{"compound": "Sc2ZrGaN", "space_group": "P4/mmm", "method": "DFT (PBEsol)", "near-Fermi-level density of states (DOS, window half-width ≈ 0.4 eV) [states/eV per atom]": 0.502}
{"compound": "Ga6N2P3As", "space_group": "P3m1", "method": "r2SCAN meta-GGA", "cell parameter a [angstrom]": 3.674, "c-axis lattice parameter [angstrom]": 18.00}
{"compound": "Hf4Ir3Cu", "space_group": "I4/mmm", "method": "r2SCAN meta-GGA", "near-Fermi-level density of states (DOS, window half-width ≈ 0.4 eV) [states/eV per atom]": 0.547}
{"compound": "YNiCuZn", "space_group": "R3m", "method": "PET-OMat-S (machine-learned potential)", "stiffness matrix element C44 [GPa]": 25.79, "Poisson's ratio (Voigt–Reuss–Hill average)": 0.322, "v_L (polycrystal) [km s⁻¹]": 4.278, "transverse elastic wave velocity in the polycrystal [km s⁻¹]": 2.190, "θ_D from the mean sound velocity [K]": 283.6}
{"compound": "Cs4ZnAs2", "space_group": "R-3m", "system": "(11-20) surface, 6.2 Å film", "method": "HISS+SOC", "calculated minimum direct band gap [eV]": 0.988}
{"compound": "IrSiTe", "space_group": "P21/c", "system": "(010) surface, 6.3 Å film", "method": "TASK", "E_vac − E_CBM [eV]": 4.44}
{"compound": "InGa2Al3P6", "space_group": "C2", "method": "PET-OMAD-S (machine-learned potential)", "cell volume per atom [Å³/atom]": 21.1}
{"compound": "Co3Pt3Ni", "space_group": "R3m", "system": "(11-20) surface, 6.6 Å film", "method": "r2SCAN meta-GGA", "work function φ [eV]": 4.79}